Computed values

compound & space group & theory & remark & E_f [eV atom⁻¹] \\
\hline
Ti3Te & Pm-3n & SCAN & doubtful: it includes the strain energy of another functional's geometry & -0.40 \\